trigonal W2Mo2S7Se (P3m1, No. 156), biaxial ε∥ = +2%, (0001) plane by SevenNet-l3i5+D3(BJ) (machine-learned potential) => energy relative to the unstrained cell 11.26 meV/atom, mean in-plane stress, positive in tension 4.939 GPa
monoclinic GaAlO3 (Cm, No. 8), biaxial ε∥ = +1%, (100) plane by SevenNet-l3i5 (machine-learned potential) => energy relative to the unstrained cell 1.644 meV/atom, mean in-plane stress, positive in tension 2.541 GPa